A surface Rh atom (bonded to 9 Rh, and to O of the adsorbate; 0.1 Å above the adsorbate-free surface's top heavy atom; one of 3 alike) beside the adsorbed product of the step OH* → O* + H* (earlier: OH is adsorbed alone) on pristine Rh(111) (adsorbed at an areal density of 1.01/nm²) was studied in r²SCAN ΔSCF on r²SCAN+rVV10 geometries (remark: the product may have lower forms), where its Fermi-referenced Rh 3d5/2 XPS binding energy calibrated to a single measured peak equals 307.12 eV, its ΔBE(Rh 3d5/2) vs. the substrate peak equals -0.10 eV, its Rh 3d5/2 CLS in the initial-state approximation, relative to the substrate peak equals -0.17 eV and its Rh 3d5/2 core-level shift from the substrate line (final-state part only) equals 0.07 eV.